According to BEEF-vdW, the (001) surface of Co2Cu2Al (I4/mmm) (14.2 Å film) has a density of states within about 0.2 eV of the Fermi level of 1.050 states/eV per atom, a spin polarisation near the Fermi level of -66.96 % and a largest spin moment on one atom of 0.827 μB.